First-principles data

At the PBEsol level, BaSrGa4Te8 [C2] (+1.5% uniaxial strain along [001], other dimensions held) shows an energy relative to the unstrained structure of 1.023 meV atom⁻¹.

According to PBEsol, In₄GaP₃Sb₂ [No. 160] ((112̄0) plane strained biaxially by -1.5%) has an energy relative to the unstrained structure of 4.032 meV atom⁻¹ and a mean in-plane stress σ_∥ (positive = tensile) of -1.545 GPa.

According to MACE-MPA-0 (machine-learned potential), LiNbO3-type ZnSnO3 [R3c] (-2% uniaxial strain along [11-20]) has an energy relative to the unstrained structure of 2.991 meV atom⁻¹ and a σ_uniaxial (tensile > 0) of -4.038 GPa.

At the PET-OMAD-S (machine-learned potential) level, ordered Sn₀.₁₂₅Si₀.₃₇₅Ge₀.₅ [No. 38] ((001) plane strained biaxially by -1.2%) shows an energy relative to the unstrained structure of 2.097 meV atom⁻¹ and a mean in-plane stress σ_∥ (positive = tensile) of -1.254 GPa.

According to PET-MAD-S 1.6 (machine-learned potential), GaVO4 [Pmc21] (-3% biaxial strain in the (001) plane, other dimensions held) has an energy relative to the unstrained structure of 20.98 meV atom⁻¹ and a mean in-plane stress σ_∥ (positive = tensile) of -11.28 GPa.

At the r²SCAN+SOC level, zirconia [No. 137] ((001) plane strained biaxially by +3%) shows an energy relative to the unstrained structure of 34.75 meV atom⁻¹ and a mean in-plane stress σ_∥ (positive = tensile) of 15.68 GPa.

According to PBE, Cd₄SSe₂Te [No. 6] (-0.75% [010] uniaxial strain) has an energy relative to the unstrained structure of 0.285 meV atom⁻¹ and a σ_uniaxial (tensile > 0) of -0.310 GPa.

According to PET-MAD-S 1.6 (machine-learned potential), Ta2O5 [Pmmn] (+1% biaxial strain in the (100) plane) has an energy relative to the unstrained structure of 2.946 meV atom⁻¹ and a mean in-plane stress σ_∥ (positive = tensile) of 3.394 GPa.

At the r²SCAN level, orthorhombic InS [Pnnm] (-0.75% biaxial strain in the (001) plane) (remark: doubtful: it includes the strain energy of another functional's geometry) shows an energy relative to the unstrained structure of 4.442 meV atom⁻¹.

According to SevenNet-0 (machine-learned potential), ordered Sc₀.₅In₀.₅N [No. 166] (-2.25% [0001] uniaxial strain) has an energy relative to the unstrained structure of 4.574 meV atom⁻¹ and a σ_uniaxial (tensile > 0) of -5.246 GPa.

According to r²SCAN, BeTeO₄ [No. 82] (+1.8% shear deformation between [100] and [001]) has an energy relative to the unstrained structure of 0.293 meV atom⁻¹ and a shear stress component of 0.350 GPa.

According to MACE-MPA-0 (machine-learned potential), NiAu [No. 166] ((0001) plane strained biaxially by -1%) has an energy relative to the unstrained structure of 2.353 meV atom⁻¹ and a mean in-plane stress σ_∥ (positive = tensile) of -2.639 GPa.

At the GFN1-xTB (tight binding) level, zinc-blende GaAs [F-43m] (+6.75% shear strain between [110] and [001]) shows an energy relative to the unstrained structure of 12.68 meV atom⁻¹ and a shear stress component of 2.530 GPa.

At the SevenNet-l3i5 (machine-learned potential) level, RuIrCo [P3m1] (-2.25% biaxial strain in the (0001) plane, other dimensions held) shows an energy relative to the unstrained structure of 37.03 meV atom⁻¹ and a mean in-plane stress σ_∥ (positive = tensile) of -21.84 GPa.

At the PBEsol level, cubic strontium titanate (-2.4% [110] uniaxial strain) shows an energy relative to the unstrained structure of 6.557 meV atom⁻¹ and a σ_uniaxial (tensile > 0) of -7.225 GPa.

According to PET-OMat-S (machine-learned potential), LiFe6Ge4 [R-3m] (-1.5% biaxial strain in the (0001) plane) has an energy relative to the unstrained structure of 5.539 meV atom⁻¹ and a mean in-plane stress σ_∥ (positive = tensile) of -4.778 GPa.